Calculated properties

When a free-standing (-111) film of 6 cation layers cut from monoclinic (P21/c) ZrO2 (bare, doped with 1 Ta for Zr and 1 N for O per 44 Å² cell, dopants in the middle layers) is calculated with r2SCAN+rVV10 (remark: not checked against measurements), the layer-resolved mean bond-vector change on doping, cation layer 1 from either surface, face-averaged is 0.01 angstrom, the layer-resolved mean bond-vector change on doping, cation layer 2 from either surface, face-averaged is 0.03 angstrom and the layer-resolved mean bond-vector change on doping, cation layer 3 from either surface, face-averaged is 0.07 angstrom. When a vacuum-separated Hf0.5Zr0.5O2 (101) slab containing 6 cation planes and constructed from the tetragonal structure (space group P42/nmc) (indexed on a 3.6 × 3.6 × 5.2 Å cell, Hf and Zr in alternate planes, bare, doped with 2 La for Hf and 1 O vacancy per 45 Å² cell, dopants in the outermost cation layer) is calculated with r2SCAN+rVV10 (remark: not checked against measurements; the doped film is only metastable), the average bond-vector change from doping in cation layer 1, counting from the doped side is 0.45 angstrom, the average bond-vector change from doping in cation layer 2, counting from the doped side is 0.43 angstrom, the average bond-vector change from doping in cation layer 3, counting from the doped side is 0.10 angstrom, the average bond-vector change from doping in cation layer 4, counting from the doped side is 0.03 angstrom, the average bond-vector change from doping in cation layer 5, counting from the doped side is 0.01 angstrom and the average bond-vector change from doping in cation layer 6, counting from the doped side is 0.01 angstrom. We ran r2SCAN+rVV10 on a vacuum-separated ZrO2 (001) slab containing 6 cation planes and constructed from the non-centrosymmetric orthorhombic structure (space group Pca2_1) (polar axis c, 1×2 cell, with 2 × (OH⁻ added on the positive face and H⁺ added on the negative face), doped with 2 Ga for Zr and 1 O vacancy per 53 Å² cell, dopants in the middle layers) (remark: not checked against measurements; the doped film is only metastable) and found that its mean change on doping in the bond vectors of cation layer 1, counted from the polarization's positive face is 0.02 angstrom, its mean change on doping in the bond vectors of cation layer 2, counted from the polarization's positive face is 0.03 angstrom, its mean change on doping in the bond vectors of cation layer 3, counted from the polarization's positive face is 0.21 angstrom, its mean change on doping in the bond vectors of cation layer 4, counted from the polarization's positive face is 0.45 angstrom, its mean change on doping in the bond vectors of cation layer 5, counted from the polarization's positive face is 0.50 angstrom and its mean change on doping in the bond vectors of cation layer 6, counted from the polarization's positive face is 0.44 angstrom. We ran r2SCAN+rVV10 on a vacuum-separated Hf0.5Zr0.5O2 (100) slab containing 6 cation planes and constructed from the non-centrosymmetric orthorhombic structure (space group Pca2_1) (polar axis c, Hf and Zr in alternate planes, 1×2 cell, bare, doped with 1 Be for Hf and 1 O vacancy per 51 Å² cell, dopants in the outermost cation layer at the face with the lower vacuum level before doping) (remark: not checked against measurements) and found that its mean Δ bond vector, doped vs undoped, cation layer 1 from the face with the higher undoped vacuum level is 0.00 angstrom, its mean Δ bond vector, doped vs undoped, cation layer 2 from the face with the higher undoped vacuum level is 0.01 angstrom, its mean Δ bond vector, doped vs undoped, cation layer 3 from the face with the higher undoped vacuum level is 0.01 angstrom, its mean Δ bond vector, doped vs undoped, cation layer 4 from the face with the higher undoped vacuum level is 0.03 angstrom, its mean Δ bond vector, doped vs undoped, cation layer 5 from the face with the higher undoped vacuum level is 0.16 angstrom and its mean Δ bond vector, doped vs undoped, cation layer 6 from the face with the higher undoped vacuum level is 0.60 angstrom. When a free-standing (001) film of 6 cation layers cut from monoclinic (P21/c) Hf0.5Zr0.5O2 (Hf and Zr in alternate planes, 2×1 cell, bare, doped with 1 Sr for Hf and 1 O vacancy per 53 Å² cell, dopants in the middle layers) is calculated with r2SCAN+rVV10 (remark: not checked against measurements), the mean Δ bond vector, doped vs undoped, cation layer 1 from the face with the higher undoped vacuum level is 0.28 angstrom, the mean Δ bond vector, doped vs undoped, cation layer 2 from the face with the higher undoped vacuum level is 0.53 angstrom, the mean Δ bond vector, doped vs undoped, cation layer 3 from the face with the higher undoped vacuum level is 0.74 angstrom, the mean Δ bond vector, doped vs undoped, cation layer 4 from the face with the higher undoped vacuum level is 0.26 angstrom, the mean Δ bond vector, doped vs undoped, cation layer 5 from the face with the higher undoped vacuum level is 0.09 angstrom and the mean Δ bond vector, doped vs undoped, cation layer 6 from the face with the higher undoped vacuum level is 0.06 angstrom.